| crystal | space group | case | functional | remark | result |
|---|---|---|---|---|---|
| MgO (magnesium monoxide) | Fm3̄m | complex of a gallium atom occupying a magnesium lattice site and the magnesium vacancy, charge +1, spin 1, about C2v symmetry, nucleus: O with 5 Mg at 2.14 to 2.23 Å, with the most spin, mean of 2 alike | r2SCAN on HSE06 geometries | in a test radical the isotropic part was over 25% off the all-electron value | isotropic ¹⁷O hyperfine coupling a -39.4 MHz; axial ¹⁷O hyperfine coupling b (A∥ = a + 2b) -47.4 MHz |
| HfO₂ (hafnium dioxide) | Pca2₁ | complex of a nitrogen atom occupying an oxygen lattice site and a silicon atom occupying a hafnium lattice site, charge 0, spin 1/2, on the O site with 3 Hf at a mean 2.10 Å, about C1 symmetry, nucleus: O with 3 Hf at 2.01 to 2.16 Å, 2.88 Å from the atom with the most spin | HSE06 | this charge is never the stable one; the electron may be partly the host's own | isotropic ¹⁷O hyperfine coupling a -5.94 MHz; axial ¹⁷O hyperfine coupling b (A∥ = a + 2b) -2.83 MHz; quadrupole coupling eQVzz/h of ¹⁷O 1.96 MHz; field-gradient asymmetry η 0.83; net spin on the atom (in its Voronoi cell) 0.015 electrons; net s spin on the atom (in its PAW sphere) 0.001 electrons |
| rutile titanium(IV) oxide | P4₂/mnm | tantalum atom occupying a titanium lattice site, charge 0, spin 1/2, about C2v symmetry, nucleus: O with 3 Ti at 1.86 to 2.03 Å, 2.03 Å from the atom with the most spin, mean of 2 alike, the lower in isotropic coupling's size of 2 such | HSE06 | the defect's images may have set the spin's place | isotropic ¹⁷O hyperfine coupling a 6.03 MHz; axial ¹⁷O hyperfine coupling b (A∥ = a + 2b) -2.68 MHz; net spin on the atom (in its Voronoi cell) 0.014 electrons; net s spin on the atom (in its PAW sphere) -0.001 electrons; net p spin on the atom (in its PAW sphere) -0.008 electrons |
| α-quartz SiO2 | P3221 | Ge on Si's site next to Sn on Si's site, charge -1, spin 1/2, about C1 symmetry, nucleus: O with 1 Si at 1.58 Å and 1 Sn at 1.98 Å, 1.98 Å from the atom with the most spin | HSE06 | a lower, rearranged state exists | isotropic ¹⁷O hyperfine coupling a -40.9 MHz; axial ¹⁷O hyperfine coupling b (A∥ = a + 2b) -3.03 MHz; quadrupole coupling eQVzz/h of ¹⁷O -5.09 MHz; field-gradient asymmetry η 0.38; net spin on the atom (in its Voronoi cell) 0.021 electrons; net s spin on the atom (in its PAW sphere) 0.005 electrons |
| ordered Hf₀.₅Zr₀.₅O₂ | Pc | complex of a strontium atom occupying a hafnium lattice site and the oxygen vacancy, polar orthorhombic phase, Hf and Zr in alternate (001) planes, charge +1, spin 1/2, on the O site with 2 Hf and 1 Zr at a mean 2.11 Å, about C1 symmetry, nucleus: O with 2 Zr at 2.07 to 2.09 Å, 1 O at 2.20 Å, 1 Sr at 2.65 Å and 1 Hf at 2.83 Å, with the most spin | r2SCAN on HSE06 geometries | this charge is never the stable one; in a test radical the isotropic part was over 25% off the all-electron value | isotropic ¹⁷O hyperfine coupling a -73.8 MHz; axial ¹⁷O hyperfine coupling b (A∥ = a + 2b) -73.0 MHz |
| monoclinic zirconium oxide | - | complex of an yttrium atom occupying a zirconium lattice site and an yttrium atom occupying a zirconium lattice site, charge -1, spin 1/2, about C1 symmetry, nucleus: O with 1 Zr at 2.12 Å and 2 Y at 2.27 to 2.34 Å, with the most spin | DD-PBE0 on HSE06 geometries | this charge is never the stable one | isotropic ¹⁷O hyperfine coupling a -37.0 MHz; axial ¹⁷O hyperfine coupling b (A∥ = a + 2b) -120 MHz; quadrupole coupling eQVzz/h of ¹⁷O -15.0 MHz; net spin on the atom (in its Voronoi cell) 0.822 electrons |
| sinoite (disilicon dinitride oxide) | - | complex of a carbon atom occupying a nitrogen lattice site and a phosphorus atom occupying a silicon lattice site, charge -1, spin 1/2, about C1 symmetry, nucleus: O with 1 Si at 1.63 Å and 1 P at 1.74 Å, 1.74 Å from the atom with the most spin | DD-PBE0 on HSE06 geometries | this charge is never the stable one | isotropic ¹⁷O hyperfine coupling a -124 MHz; axial ¹⁷O hyperfine coupling b (A∥ = a + 2b) -25.8 MHz; quadrupole coupling eQVzz/h of ¹⁷O -5.36 MHz; net spin on the atom (in its Voronoi cell) 0.167 electrons |
| α-aluminium oxide | R3̄c | complex of a calcium atom occupying an aluminum lattice site and a hydrogen interstitial defect, charge +1, spin 1/2, about C1 symmetry, nucleus: O with 3 Al at 1.85 to 1.94 Å, 1 Ca at 2.08 Å and 1 O at 2.10 Å, 2.1 Å from the atom with the most spin | PBEsol on HSE06 geometries | - | isotropic ¹⁷O hyperfine coupling a -58.7 MHz; axial ¹⁷O hyperfine coupling b (A∥ = a + 2b) -55.5 MHz; quadrupole coupling eQVzz/h of ¹⁷O -4.43 MHz; net spin on the atom (in its Voronoi cell) 0.341 electrons |